DFT results

Crystal  Functional  Remark  log10 of the maximum achievable doping in cm⁻³
cubic BN, doped with 10^18.7 cm⁻³ Be, grown at 1700 °C with anion share 1  Ours   (r2SCAN)  in holes, at the solubility limit  19.56